## Ra₂SH₂ (I4/mmm, no. 139)
GGA-PBEsol results
193 nm refractive index: 1.670
absorption index k at 193 nm: 1.827
static refractive index n(0) averaged over directions: 2.284
birefringence (ne − no): 0.031

## ZrRuSi (P-62m), +4.5% uniaxial strain along [11-20], other dimensions held
r²SCAN results
193 nm refractive index: 1.968
absorption index k at 193 nm: 1.912